DFT results

Task: estimate the r2SCAN+rVV10 with HSE06 band edges result for BaSnO3(100) (Pm-3m) with a Ba3P2O8(0001) (R-3m) overlayer.
Answer: valence band offset of Ba3P2O8 with respect to BaSnO3 -0.253 eV and conduction band offset of Ba3P2O8 with respect to BaSnO3 4.22 eV